{"compound": "FeNi", "space_group": "P-6m2", "system": "(11-20) facet, 8.6-Å-thick slab", "method": "r2SCAN", "remark": "doubtful: it includes the strain energy of another functional's geometry", "E_surf [J m-2]": 2.20}
{"compound": "GaSc2N3", "space_group": "P-3m1", "system": "(10-10) facet, 10.9-Å-thick slab", "method": "PW91", "remark": "doubtful: it includes the strain energy of another functional's geometry", "E_surf [J m-2]": 2.73}
{"compound": "wurtzite ZnS", "space_group": "P6_3mc", "system": "(10-10) facet, 16.7-Å-thick slab", "method": "PBEsol", "remark": "doubtful: it includes the strain energy of another functional's geometry", "E_surf [J m-2]": 0.48}
{"compound": "tetragonal MoSi2", "system": "(001) facet, 15.7-Å-thick slab", "method": "PET-OMat-S (machine-learned potential)", "E_surf [J m-2]": 2.12}